Calculations on breakdown of CH3CH2C(C)(O)CHCC already adsorbed on ruthenium (10-15) into CH3CH2C(C)O* and CHCC* with optB88-vdW//rev-vdW-DF2 (remark: not checked against measurements) yield a surface reaction energy ΔE, each adsorbate in its own cell of -0.46 eV. Calculations on an O atom (bonded to 3 In and 1 Zn; 3.63 Å from the defect) at an O vacancy holding one H (charge +1; as H on metal; the missing O was bonded to 1 In and 3 Zn; nearest metals Zn at 2.0 Å, Zn at 2.0 Å, In at 2.4 Å, Zn at 2.4 Å and Zn at 3.2 Å) in indium zinc oxide (amorphous, 1 In per 3 Zn) with LAK on r2SCAN geometries (remark: such values missed their lab check; a learned potential made the glass) yield a C_Q(¹⁷O) of 3.01 MHz. With rev-vdW-DF2, we obtain for acac transfer from adsorbed Al(acac)Cl2 to the Al/Co-terminated CoAl(110) surface to leave adsorbed AlCl2 (acac: acetylacetonate) (remark: this method missed its lab check) an activation barrier relative to the adsorbed reactant of 0.82 eV and a transition-state energy relative to the gas-phase reactant of -1.30 eV. Calculations on an O atom (neighbours Zn at 1.94 Å (which has 4 O), In at 2.03 Å (5 O), In at 2.08 Å (3 O); 3.32 Å from the defect) at interstitial H (charge -1; as H on metal; nearest metals In at 1.7 Å, Zn at 2.8 Å, Ga at 3.6 Å and Ga at 3.8 Å) in amorphous InGaZnO4 of low density (4.75 g/cm³) with r2SCAN ΔSCF (remark: not checked against measurements; a learned potential made the glass; usually not the lowest form at this charge; without the cell's charged background, about 0.2 eV higher per unit of positive charge) yield an O 1s core-level binding energy shift relative to the O average in the defect-free film of -0.59 eV. Calculations on the gas-phase reaction HfCp2Cl2 + HF → HfCpFCl2 + CpH with r2SCAN-D4//PBE0-D3(BJ) (remark: not checked against measurements; the barrier from the reactants' complex may be much higher) yield a single-step enthalpy of the transition state relative to separated reactants at 298 K of 59.7 kJ/mol. Calculations on gaseous Fe(CO)2(NO)2⁺ (doublet, cation of: dicarbonyldinitrosyliron) with ωB97X-D3(BJ) yield a center–ligand internuclear distance R(Fe–C) of 2.106 angstrom, a center–ligand internuclear distance R(Fe–N) of 1.743 angstrom, a ∠C–Fe–C of 120 degrees, a smallest C–Fe–N valence angle of 105 degrees, a largest angle subtended at Fe by C and N of 106 degrees and a ∠N–Fe–N of 115 degrees. Calculations on the reaction O-H* + EtI → O-C2H5* + HI (EtI = iodoethane) on amorphous Al2O3 with 7.2 OH per nm² (1.11 nm² cell) with r2SCAN+rVV10 (remark: not checked against measurements; one patch of a glass that a learned potential made; other bonds change too; the slab has a lower form) yield a final-state energy with products adsorbed, relative to reactants at infinite separation of 0.17 eV, a reaction energy including product desorption, relative to the separated reactants of 0.38 eV and an energy cost of desorbing the volatile by-product of 0.21 eV. With B2GP-PLYP-D3(BJ)//ωB97X-D3(BJ), we obtain for the gas-phase dissociative ionization e⁻ + Rh(acac)(C4H6) → Rh(C4H6) + acac⁺ (rearranged) + 2 e⁻ (acac: acetylacetonato, ligand: butadiene) (remark: not checked against measurements) a 0 K thermochemical limit for the reaction of 13.00 eV. Calculations on an isolated Cu⁰–Sb⁰ atom pair (lowest-energy state found, ratio of the interatomic potential to the unscreened nuclear repulsion) with scalar-relativistic r2SCAN (remark: not checked against measurements) yield a V(r)/[Z₁Z₂e²/(4πε₀r)] at a separation of 1.3 Å of 0.00237, a V(r)/[Z₁Z₂e²/(4πε₀r)] at a separation of 1.4 Å of 0.00157, a V(r)/[Z₁Z₂e²/(4πε₀r)] at a separation of 1.5 Å of 0.00102, a V(r)/[Z₁Z₂e²/(4πε₀r)] at a separation of 1.6 Å of 0.000621, a V(r)/[Z₁Z₂e²/(4πε₀r)] at a separation of 1.8 Å of 0.000139 and a V(r)/[Z₁Z₂e²/(4πε₀r)] at a separation of 2 Å of -0.000101. Calculations on the reaction Si2H6* → SiH3SiH2* + H* on Si-terminated ZrSi2(021) (axes c < a < b) with RPBE//rev-vdW-DF2 (remark: not checked against measurements; a pose with a barely broken bond is lower) yield a surface reaction energy ΔE, each adsorbate in its own cell of -1.33 eV. With r2SCAN + transition-state theory with a kT/h prefactor, we obtain for regular network O atom close to the interface of amorphous Al2O3 on amorphous InGaZn4O7 (1.9 Å into the amorphous Al2O3 from interface 1, total charge +1, reaction: O-H → H on another O, sought towards the channel's middle) (remark: one path at one site in one model; the products have a lower arrangement; not checked against measurements) a log10 k_−1 (k_−1 in s⁻¹, reverse step, ZPE-corrected) at 125 °C of 5.8 and a log10 k_−1 (k_−1 in s⁻¹, reverse step, ZPE-corrected) at 400 °C of 8.9. With HSE06 on r2SCAN geometries, we obtain for an O atom (neighbours Ga at 1.83 Å (which has 3 O), Zn at 1.93 Å (4 O), Zn at 1.96 Å (4 O); 2.92 Å from the defect) at an O vacancy (charge +1; the missing O was bonded to 1 Ga and 3 Zn; nearest metals Ga at 2.0 Å, Zn at 2.2 Å, Zn at 2.3 Å, Zn at 2.7 Å and Zn at 3.3 Å) in gallium zinc oxide (amorphous, 1 Ga per 2 Zn) (remark: a learned potential made the glass; this form is never the stable one in HSE06) a site-projected s spin magnetisation (PAW sphere) of 0.008 electrons and a p spin population ρ_p inside the atom's PAW sphere of 0.076 electrons. Calculations on TaMoN (P4/nmm, #129) (r2SCAN lattice parameters and atomic positions) with r2SCAN + Boltzmann transport with a constant mean free path (remark: this method missed its lab check; the lattice has imaginary phonons at 295 K in one or more functionals; so anisotropic that a polycrystal's value can lie far from the mean) yield an apparent carrier conc. n_Hall at 295 K (from magnitude of avg. R_H) of 2.07 ×10²² cm⁻³ and a Hall mobility μ_H at 295 K per nanometer of mean free path of 2.29 cm2/V·s. With r2SCAN meta-GGA, we obtain for CoSi2 (Fm-3m) (fluorite-type structure, in compression along [100], other stresses relaxed) (remark: past the first instability in r2SCAN) a (V − V_0)/V_0 at 14% strain in compression of -4.4 %, a (V − V_0)/V_0 at 16% strain in compression of -5.1 %, a (V − V_0)/V_0 at 18% strain in compression of -5.9 %, a (V − V_0)/V_0 at 20% strain in compression of -6.7 %, a (V − V_0)/V_0 at 22% strain in compression of -7.5 % and a (V − V_0)/V_0 at 24% strain in compression of -8.0 %. With ωB97M-V//PBE0-D3(BJ), we obtain for the gas-phase reaction BCl3 → BCl2 + Cl (remark: not checked against measurements) a reaction enthalpy at 298 K of 503.8 kJ/mol. With LAK + Landauer transport, we obtain for the Mg-decorated Σ9 (221)[1-10] symmetric tilt grain boundary in fcc Cu (dopant on Cu site, 2.61 dopant atoms/nm²) (remark: the same calculation in r2SCAN missed its lab check on pure metals' clean boundaries; may not be converged) a change in specific resistance relative to the clean grain boundary of -0.017 fΩ m², a specific resistance (resistance × area) of 0.238 fΩ m², a mean electron reflection probability of 21.3 % and a specific Landauer conductance (per unit area) of 0.8960 ×10¹⁵ S/m². With ωB97M-V//ωB97X-D3(BJ), we obtain for the gas-phase dissociation GeF4(PH3)⁻ (in loosely held pieces) → GeF3(PH3) + F⁻ (remark: not checked against measurements) a reaction energy for dissociation at 0 K of 3.34 eV. Calculations on Os on Hf's site in monoclinic HfO2 (P21/c) (in its lowest form at each charge) with HSE06 hybrid DFT (remark: the supercell may bias an open shell's anisotropy; not checked against measurements) yield a Fermi level above E_V at which the stable charge state changes between 0 and -1, for a hydrostatic volume change of -1.5% of 3.584 eV, a Fermi level above E_V at which the stable charge state changes between 0 and -1, for a hydrostatic volume change of +1.5% of 3.507 eV, a (0/-1) charge transition level above the VBM at -2% biaxial strain in the (001) plane of 3.725 eV, a (0/-1) charge transition level above the VBM at +2% biaxial strain in the (001) plane of 3.394 eV, an ε(0/-1) − E_VBM under [100] uniaxial stress at -1% strain of 3.592 eV and an ε(0/-1) − E_VBM under [100] uniaxial stress at +1% strain of 3.486 eV. Calculations on a short-circuited Mo(110)/Hf0.5Zr0.5O2(001)/Mo(110) capacitor with a polar Pca2_1 film (8 cation planes thick, ordered alloy, bcc Mo strained to fit the film, single domain, polarization counted from cubic fluorite, with Si in place of all the outermost cations at its top interface, polarized away from the top interface, at the interface that the polarization points toward) with r2SCAN+rVV10 (remark: not checked against measurements; the film reconstructed here) yield a film–electrode spacing, measured from the outermost cations to the first electrode plane of 2.57 angstrom, a buckling of the first electrode layer of 0.31 angstrom, a Bader charge summed over the near half of the electrode, per interface area of 0.44 e/nm², a mean Bader charge on the outermost oxygen atoms of the film of -1.26 e and a height of the film's outermost O atom relative to its last cation plane of 1.10 angstrom. With r2SCAN+rVV10, we obtain for the reaction MoO2Cl2 → MoOCl2* + O* at a full inhibitor layer of butanethiol (bound by BuSH → C4H9S* + ½ H2; 6.1 per nm²) on bare cobalt(0001) (lateral cell area: 1.47 nm²) (remark: not checked against measurements; the inhibitors move aside, over an unknown barrier; the top may be a constrained point on the way into the layer) an apparent activation energy relative to the separated reactants of 1.85 eV and an inhibitor-induced shift in transition-state energy (inhibited minus uninhibited surface, each at its best site) of 3.85 eV. Calculations on an O atom (bonded to 2 Ga and 1 Zn; 2.97 Å from the defect) at an O vacancy (charge 0; the missing O was bonded to 2 Ga and 1 Zn; nearest metals Zn at 1.6 Å, Ga at 1.6 Å, Ga at 2.7 Å, Zn at 3.7 Å and Ga at 3.7 Å) in amorphous Ga-Zn oxide (Ga:Zn = 1:1) with HSE06 on r2SCAN geometries (remark: such values missed their lab check; a learned potential made the glass) yield a C_Q(¹⁷O) of 6.60 MHz. With RPBE//rev-vdW-DF2, we obtain for the reaction Al(CH3CH(CH2)CH3)Cl2* → Al(CH3CH(CH2)CH3)Cl* + Cl* on Al-terminated Al3Ti(110) an activation barrier relative to the adsorbed reactant of 0.17 eV and a transition-state energy relative to the gas-phase reactant of -0.59 eV. With RPBE+D4, we obtain for diffusion of the Ni self-interstitial along the coincidence interface of Pnma NiSi(010) with two sheets of graphene (surface cell ratio 4:21, relative rotation 12.6°, residual graphene strain 2.4% / 1%) (remark: the same calculation in r2SCAN missed its lab check; an idealized interface; a path might leave an antisite behind; its dispersion energy is unsure) an E_m along [100] of 0.62 eV, an E_m along [00-1] of 0.62 eV, a minimum migration barrier over directions, relative to the bulk value of -1.31 eV and a migration barrier in the easiest direction minus the bulk's, plus the segregation energy of -2.62 eV. With a collision-limit estimate on ωB97M-V//PBE0-D3(BJ), we obtain for the gas-phase reaction Fe(C5Me5)2 → Fe(C5Me5) + C5Me5 (remark: not checked against measurements; the functionals disagree widely) a common logarithm of an upper bound on the high-pressure-limit rate constant in s⁻¹ at 200 °C of -24.2, a common logarithm of an upper bound on the high-pressure-limit rate constant in s⁻¹ at 300 °C of -15.8 and a common logarithm of an upper bound on the high-pressure-limit rate constant in s⁻¹ at 400 °C of -10.0.